Simulation summary

Calculations on Ba2Tl3Sn (P3m1) with r2SCAN yield a bulk modulus K of 28 GPa.
Calculations on cubic SeZn with r2SCAN yield a volumetric mass density of 5.27 g/cc, an E_hull (compound itself excluded from the hull) of -527 meV per atom and a cohesive energy of 2.85 eV/atom. When SeZn (F-43m) is measured, the density is 5.26 g/cm³ (cubic) and the cohesive energy is 124.5 kcal/mol.
Calculations on hexagonal NaNbO₂ (P6₃/mmc) with DD-r2SCANH with spin-orbit coupling yield a theoretical bandgap of 2.44 eV.
With r2SCAN+rVV10, we obtain for rhombohedral Au₁₂HgSn₆ (R3̄) a volumetric mass density of 13.21 g/cc, an E_hull (compound itself excluded from the hull) of 30 meV per atom, a cohesive energy of 3.60 eV/atom and a DOS(EF) of 0.28 per eV per atom.
Calculations on monoclinic Al₄Mo (Cm) with PBEsol yield a volumetric mass density of 4.28 g/cc, an E_hull (compound itself excluded from the hull) of 26 meV per atom and a DOS(EF) of 0.41 per eV per atom. When it is measured, the density is 4.287 g/cm³ (X-ray).
With r2SCAN, we obtain for NaCuHfSe3 (Pnma) a magnetic moment of 0.00 μB per atom.
With r2SCAN, we obtain for Mg2CoCr3S8 (R-3m) a mean free path above which phonons carry half of the heat at 300 K (Boltzmann transport, r²SCAN) of 136.3 nm and a relative weight of four-phonon processes in the scattering of heat-conducting phonons at 300 K (r2SCAN Boltzmann transport) of 4.1 %.
Calculations on the (001) surface of alpha-CF₄ (C2/c) with r2SCAN+rVV10 yield an E_surf of 0.09 J/m^2.